HSE06@PBE run on CsNaF2 (space group No. 166) finished: calculated smallest direct gap = 7.525 eV
MACE-MPA-0 (machine-learned potential) run on In4AlP4As (space group Imm2) finished: lowest optical phonon at the zone centre (negative if imaginary) = 54.05 cm⁻¹
PET-OMat-S (machine-learned potential) run on Sc4In2AlN7 (space group No. 160) (remark: without LO-TO splitting) finished: top optical phonon = 637 cm-1
PBE+D3(BJ) run on Al2SeS (space group No. 187) finished: lowest optical phonon at the zone centre (negative if imaginary) = 24.46 cm⁻¹, mean electronic relative permittivity = 6.350, long-wavelength refractive index (mean over directions) = 2.520, birefringence (extraordinary less ordinary index) = -0.336